[r2SCAN meta-GGA] WPt6In (P4/mmm): density of states within about 0.4 eV of the Fermi level = 0.612 states/eV per atom